Calculated properties

CO2 adsorbed at the bare (0001) face of β-Si3N4, adsorbed as the whole molecule, 0.67 per square nanometre by HSE06-D3//r2SCAN+rVV10 (remark: not checked against measurements; the surface is metastable, as it has a lower form) -> adsorption energy (negative if bound) -3.74 eV
bixbyite In2O3, Mo_In defect, charge +2, spin 1/2, on the In site with 6 O at a mean 2.19 Å, about C2 symmetry, nucleus: In with 6 O at 2.10 to 2.30 Å, 3.87 Å from the atom with the most spin, mean of 2 alike by DD-PBE0 on HSE06 geometries -> ¹¹⁵In nuclear quadrupole coupling constant -163 MHz, integrated spin magnetization in the atom's Voronoi volume 0.001 electrons
the reaction SiHCl3* → SiCl3* + H* on Si-terminated Mo3Si(110) precovered with 14.8 F per nm², 1.35 nm² cell by harmonic transition-state theory on rev-vdW-DF2 (remark: this method missed its lab check on clean surfaces' barriers; the layer has a lower arrangement that the search missed; the surface itself rearranges; counts from the reactant's rearranged layer; the top may be too high, as its layer is in a higher form than the reactant's; may include a further rebuilding of the surface; the barrier may be too low, as DFT didn't follow the whole path) -> common logarithm of the reaction probability per surface collision from the gas phase at 300 °C, layer blocking not included -14.1
NbB2 (space group P6/mmm, No. 191), interstitial F (F_i) diffusion, rate-limiting transition state for 3D diffusion, F adjacent to 2 B by r2SCAN (remark: the real crystal is probably full of vacancies, unlike this ideal one) -> shortest fluorine-boron distance 1.48 Å, distance from F to the nearest ideal B lattice site 0.97 Å, jump length λ of the fluorine atom 1.69 Å
zinc-blende SiGe, Ag_Si defect, an ordered alloy, charge -2, spin 1/2, about C1 symmetry, nucleus: Si with 4 Ge at 2.39 to 2.41 Å, 2.39 Å from the atom with the most spin by HSE06 -> integrated spin magnetization in the atom's Voronoi volume 0.037 electrons, s-orbital spin population in the atom's PAW sphere 0.001 electrons, spin-up minus spin-down p occupation in the atom's PAW sphere 0.007 electrons, atomic d spin population ρd (PAW sphere) 0.003 electrons
OH-terminated α-cristobalite SiO2(101) with 4.9 single Si-OH groups per nm², band of the C-H stretch of CH3 bonded to N (mixed with the symmetric C-H stretch of CH3 bonded to N; the lower in wavenumber of 2 such; one mode per cell) at the reacting site after the step Zr-O-H* + Hf(NMe2)4 → Zr-O-Hf(NMe2)3* + HNMe2 (earlier: ZrCl4 binds at O-H and loses Cl as HCl, then H2O replaces the grafted group's Cl with OH, releasing HCl (three times)), lateral cell size 1.6 nm² by r2SCAN+rVV10 (remark: not checked against measurements; the product may have lower forms) -> infrared intensity I⊥ (per cell, field perpendicular to the surface plane) 0.2 km/mol
a-GaZnO (Ga:Zn = 5:1), O atom (bonded to 3 Ga; 2.79 Å from the defect) at an O vacancy holding two H (charge +2; as one H on metal and a hydroxyl; the missing O was bonded to 3 Ga; nearest metals Ga at 1.8 Å, Ga at 2.0 Å, Ga at 2.2 Å, Ga at 3.1 Å and Zn at 3.6 Å) by r2SCAN (remark: such values missed their lab check; a learned potential made the glass) -> ¹⁷O quadrupolar coupling constant C_Q 4.31 MHz, EFG asymmetry parameter η 0.31
amorphous 4:1:1 indium-gallium-zinc oxide, O atom (bonded to 3 In and 1 Zn; 3.64 Å from the defect) at an O vacancy (charge +2; the missing O was bonded to 2 In and 1 Ga; nearest metals Ga at 2.2 Å, In at 2.3 Å, In at 2.4 Å, Zn at 3.0 Å and In at 3.0 Å) by LAK on r2SCAN geometries (remark: such values missed their lab check; a learned potential made the glass; includes a lasting rearrangement of the glass) -> ¹⁷O quadrupolar coupling constant C_Q 2.85 MHz
P-doped anatase TiO2 (4 P on Ti sites and 1 Ti vacancy per 16 formula units), most stable configuration found, fully relaxed cell, P1 symmetry, ideal anatase axes with a ≤ b by PBEsol on r2SCAN+rVV10 geometries (remark: this method missed its lab check) -> electronic dielectric constant along a 5.11, ε∞ along b 4.59, optical-frequency dielectric constant for E ∥ c 4.55
clean TiN(100) surface, Cl atom (in Cl2P; bonded to P, and to Ti of the surface; one of 2 alike) of reacted PCl3 (split into Cl2P (on Ti) and Cl (on Ti)), coverage = 0.86/nm2 by RPBE ΔSCF on r2SCAN+rVV10 geometries (remark: not checked against measurements; other products may be lower) -> ΔBE(Cl 2p3/2) vs. Cl bonded to P in PCl3(g) (adsorbate-free surface work function Φ added) -4.16 eV
SiH2I/C54-TiSi2(111) (Si termination, C6H6 precoverage 1.7 nm⁻²), simulation cell of 1.82 nm² in the surface plane by RPBE//rev-vdW-DF2 (remark: the same calculation in rev-vdW-DF2 missed its lab check on clean surfaces; the clean surface's cell may differ in width) -> adsorption energy difference from the bare surface (positive if weaker) -0.04 eV
greenockite (CdS), Au_Cd defect by DD-RSH-CAM -> d_min(Au–S), q = +2 2.31 Å, off-centre displacement of the Au atom at charge +2 1.15 Å, d_min(Au–S), q = 0 2.37 Å, off-centre displacement of the Au atom at charge 0 0.47 Å, d_min(Au–S), q = -1 2.34 Å, off-centre displacement of the Au atom at charge -1 1.01 Å
clean Si(001)-(2×1) surface, band of the bend of SiH bonded to three Si (2 modes per cell) at the reacting site after the step H2O(g) → OH* + H* (at the two atoms of one dimer (bare Si and bare Si)), lateral cell size 2.4 nm² by rev-vdW-DF2 (remark: not checked against measurements; the product may have lower forms) -> infrared intensity I⊥ (per cell, field perpendicular to the surface plane) 0.7 km/mol
a-InGaO (In:Ga = 2:1), O atom (bonded to 1 In and 2 Ga; 2.95 Å from the defect) at interstitial H (charge +1; as a hydroxyl; nearest metals Ga at 2.2 Å, Ga at 2.5 Å, In at 2.7 Å, In at 2.8 Å and Ga at 2.8 Å) by r2SCAN (remark: not checked against measurements; a learned potential made the glass; without the cell's charged background, about 0.2 eV higher per unit of positive charge; with the core hole its sign may differ) -> initial-state chemical shift of the O 1s binding energy from its mean in the defect-free film 0.42 eV, initial-state O 1s core-level binding energy shift relative to the same atom in the defect-free structure 0.14 eV
a free-standing (100) film of 6 cation layers cut from polar orthorhombic (Pca21) ZrO2, polar axis c, 1×2 cell, bare, doped with 1 Ba for Zr and 1 O vacancy per 51 Å² cell, dopants in the second cation layer by r2SCAN+rVV10 (remark: not checked against measurements; includes a lasting rearrangement of the host) -> mean change on doping in the bond vectors of cation layer 1, counted from the face near the dopants 0.65 Å, mean change on doping in the bond vectors of cation layer 2, counted from the face near the dopants 0.61 Å, mean change on doping in the bond vectors of cation layer 3, counted from the face near the dopants 0.17 Å, mean change on doping in the bond vectors of cation layer 4, counted from the face near the dopants 0.04 Å, mean change on doping in the bond vectors of cation layer 5, counted from the face near the dopants 0.02 Å, mean change on doping in the bond vectors of cation layer 6, counted from the face near the dopants 0.01 Å
SiHCl3* → SiHCl2* + Cl* on Ru/Si-terminated RuSi(110) (CsCl-type) with 7.2 Cl per nm² already adsorbed, simulation cell of 0.97 nm² in the surface plane by r2SCAN+rVV10//rev-vdW-DF2 (remark: not checked against measurements; the layer rearranges into a higher form than its reference, and a lower one may exist; an adsorbed state may be short-lived) -> reaction energy with each species adsorbed separately 0.34 eV
amorphous 1:3:6 indium-gallium-zinc oxide, defect-free, melt-quenched sample 5 by r2SCAN ΔSCF (remark: such values missed their lab check; a learned potential made the glass) -> shift in the average binding-energy separation (O 1s minus In 3d) with respect to crystalline In2O3 0.25 eV, shift in mean XPS binding energy difference (O 1s − Ga 2p), referenced to crystalline β-phase Ga2O3 -0.28 eV, shift in the average binding-energy separation (O 1s minus Zn 2p) with respect to crystalline ZnO -0.30 eV
monoclinic ZrO2, Al_Zr–Al_Zr pair, charge -1, spin 1/2, about C1 symmetry, nucleus: Al with 4 O at 1.84 to 1.88 Å, part of the defect, 2.65 Å from the atom with the most spin by HSE06 (remark: this charge is never the stable one; the isotropic part lacks core polarization) -> ²⁷Al Fermi contact coupling A_iso -11.9 MHz, axial part b of the aluminum-27 hyperfine interaction (A∥ = A_iso + 2b) 0.35 MHz
Ni(iPr-amd)2 adsorbed on Al-terminated NiAl(100), iPr-amd: N,N'-diisopropylacetamidinate by optB88-vdW//rev-vdW-DF2 (remark: the same calculation in rev-vdW-DF2 missed its lab check on binding energies; an adsorbed state has a lower form, perhaps behind a barrier; some starts fell apart, so it may be short-lived) -> harmonic free energy of adsorption at 10 Pa and 200 °C 0.10 eV, harmonic free energy of adsorption at 10 Pa and 300 °C 0.41 eV, harmonic free energy of adsorption at 10 Pa and 400 °C 0.72 eV
gaseous Zn(EtCp), name: (ethylcyclopentadienyl)zinc by binary-encounter-Bethe (BEB) theory on G0W0 levels//ωB97X-D3(BJ) (remark: not checked against measurements) -> electron-impact total ionization cross section (TICS) at 8 eV 0.0549 Å², electron-impact total ionization cross section (TICS) at 10 eV 0.999 Å², electron-impact total ionization cross section (TICS) at 12 eV 2.02 Å², electron-impact total ionization cross section (TICS) at 15 eV 4.24 Å², electron-impact total ionization cross section (TICS) at 20 eV 8.54 Å², electron-impact total ionization cross section (TICS) at 30 eV 14.8 Å²
SiH2I–I bond-breaking step SiH2I2* → SiH2I* + I* on Si-terminated t-MoSi2(112) with 2.4 (CH3)3CN nm⁻² preadsorbed, simulation cell of 1.65 nm² in the surface plane by r2SCAN+rVV10//rev-vdW-DF2 (remark: the same calculation in rev-vdW-DF2 missed its lab check on clean surfaces' barriers) -> forward activation barrier from the adsorbed reactant 0.44 eV, Ea of the reverse step, with the products adsorbed apart as the reference 1.66 eV
reaction Si2H6* → 2 SiH3* on Rh(211) precovered with 1.7 hfac per nm², 1.78 nm² cell, hfac: hexafluoroacetylacetonate by rev-vdW-DF2 (remark: this method missed its lab check on clean surfaces' barriers; an adsorbed state may be short-lived; the layer has a lower arrangement that the search missed; the layer rearranges into a higher form than its reference, and a lower one may exist; the search may have missed a lower arrangement of the layer; the path may rise further; only an estimate, as no saddle converged) -> Ea of the reverse step, with the products adsorbed apart as the reference 4.92 eV
atomic Ir incorporated interstitially in silicon-rich a-SiN:H ([H] = 13 at.%), electron chemical potential at midgap by r2SCAN+rVV10 on r2SCAN geometries (remark: not checked against measurements; the glass is a bond-switching model; no lower charge was tried) -> thermodynamically stable charge state -1 e
the gas-phase ligand exchange Ti(N(CH3)2)3Cp + SiH2Cl2 → Ti(N(CH3)2)2CpCl + SiH2ClN(CH3)2 by ωB97M-V//ωB97X-D3(BJ) (remark: not checked against measurements) -> molar reaction enthalpy ΔrH at T = 298 K -85.9 kJ mol⁻¹, Gibbs free energy of the products relative to the reactants at 100 °C and 1 bar -87.4 kJ mol⁻¹, Gibbs free energy of the products relative to the reactants at 200 °C and 1 bar -87.7 kJ mol⁻¹, Gibbs free energy of the products relative to the reactants at 300 °C and 1 bar -88.1 kJ mol⁻¹, Gibbs free energy of the products relative to the reactants at 400 °C and 1 bar -88.5 kJ mol⁻¹
clean (-111)-oriented monoclinic HfO2 surface, C atom (bonded to O and W, and to O of the surface) of intact adsorbed W(CO)6, coverage = 0.76/nm2 by HSE06 ΔSCF on r2SCAN+rVV10 geometries (remark: its lab check passed, but had no case like this; less sure, as electrons probably drifted into a level that the hole pulls down) -> C 1s core ionization energy (relative to the vacuum level of the surface with no adsorbate, calibrated using one experimental peak) 292.60 eV
Si_i (within the layer) in free-standing single-layer WSi2N4 by HSE06 -> charge state with the lowest formation energy at midgap EF 0.00 e, q_max (stable charge states) 1 e, lowest accessible stable charge state q -1 e
bilayer of GaSe-type GaInS2 (S-In-Ga-S from the bottom) on SnS2 in AbC CbbC stacking, stacking sequence read from the bottom up, capital letters denote anions, lattice-matched by strain by HSE06-D3(BJ) on r2SCAN+rVV10 geometries (remark: not checked against measurements; sensitive to the layer spacing, which this method didn't relax) -> energy relative to AbC AccA stacking 107.06 meV per unit cell
gas-phase abstraction NbH3Cp2 + NH2 → NbH2Cp2 + NH3 by transition-state theory with Eckart tunneling on PBE0-D3(BJ)//ωB97X-D3(BJ) (remark: not checked against measurements; overstated, as the saddle lies below the reactants) -> log10 k at 100 °C (high-pressure limit, k in cm³ molecule⁻¹ s⁻¹) -10.7, log10 k at 200 °C (high-pressure limit, k in cm³ molecule⁻¹ s⁻¹) -11.1, log10 k at 300 °C (high-pressure limit, k in cm³ molecule⁻¹ s⁻¹) -11.3, log10 k at 400 °C (high-pressure limit, k in cm³ molecule⁻¹ s⁻¹) -11.4
aqueous half-reaction [Fe(C10H12N2O8)(H2O)]⁻ + e⁻ ⇌ [Fe(C10H12N2O8)]²⁻ + H2O, ligand, in any protonation state: ethylenediaminetetraacetate by r2SCAN-D4/SMD//B3LYP-D4 with 12 explicit outer waters (remark: the method's mean absolute error on like measurements is 0.30 V) -> standard half-cell reduction potential versus SHE -0.46 V
perovskite (CaTiO3)_8 containing 3 Ca-site Nd and 3 Ti-site Al, one SQS supercell relaxed to zero stress, P1 symmetry, pseudocubic a ≤ b ≤ c by PBEsol on r2SCAN+rVV10 geometries (remark: this method missed its lab check) -> electronic dielectric constant along a 5.42, ε∞ along b 5.49, optical-frequency dielectric constant for E ∥ c 5.32
reaction Co(iPr-amd)2(g) + 5 SiH2Cl2(g) → CoSi2(s) + 3 SiCl2(g) + 6 C2H2(g) + 4 HCN(g) + 12 H2(g) + 4 HCl(g), iPr-amd: N,N'-diisopropylacetamidinate by rev-vdW-DF2 (remark: this method missed its lab check, putting depositions too far uphill) -> reaction energy (electronic) 30.16 eV, free energy change of the reaction at 200 °C, 1 bar of each gas 11.32 eV, free energy change of the reaction at 300 °C, 1 bar of each gas 8.06 eV, free energy change of the reaction at 400 °C, 1 bar of each gas 4.77 eV
Ti2AlN (space group P63/mmc, No. 194), oxygen trapped by the nitrogen vacancy, O neighboring 6 Ti, incl. N vacancy formation, μ_O from O2(g), μ_N from pure N by PBEsol on rescaled r2SCAN geometries (remark: not checked against measurements) -> solution energy without ZPE correction -1.10 eV, impurity solution energy after r2SCAN zero-point correction -1.06 eV